Computed values

the C11b MoSi2(110) / about 5 Å of melt-quenched TiN / C11b MoSi2(110) junction (lowest-energy of 3 small samples, layers listed bottom to top, close-packed rows parallel) was studied in r2SCAN meta-GGA (remark: a learned potential made the glass; the film has reacted with the leads), where its mean Bader charge of the interlayer's Ti atoms equals 1.70 e and its mean Bader charge of the interlayer's N atoms equals -1.70 e.